At the vdW-DF-cx level, Sr4AgAu3Bi4 (Cm) (remark: doubtful: it includes the strain energy of another functional's geometry) shows a mixing enthalpy with respect to P63mc SrAuBi and P63mc SrAgBi of 0.939 meV per atom.